Simulation summary

[PET-OMat-S (machine-learned potential)] GaAlSbBi in No. 156, -0.75% biaxial strain in the (0001) plane (remark: without LO-TO splitting): ω_max(Γ) = 295 cm^-1
[SevenNet-0 (machine-learned potential)] NiPtFe₂ in No. 156 (remark: without LO-TO splitting): ω_max(Γ) = 298 cm^-1
[PBE] GaSb (gallium antimonide), ultrathin sheet (remark: without LO-TO splitting): ω_max(Γ) = 246 cm^-1
[PBE] ZnSn₂S₂Se in No. 156 (remark: without LO-TO splitting): ω_max(Γ) = 327 cm^-1
[MACE-MPA-0+D3(BJ) (machine-learned potential)] Ti3VO8 in Cm (remark: without LO-TO splitting): ω_max(Γ) = 810 cm^-1
[PBEsol] WVS4, sheet (remark: without LO-TO splitting): ω_max(Γ) = 431 cm^-1
[MACE-MPA-0 (machine-learned potential)] InPb₂SbO₆ in No. 123 (remark: without LO-TO splitting): ω_max(Γ) = 682 cm^-1
[MACE-MPA-0 (machine-learned potential)] Ru₃NbTa₂ in No. 123 (remark: without LO-TO splitting): ω_max(Γ) = 161 cm^-1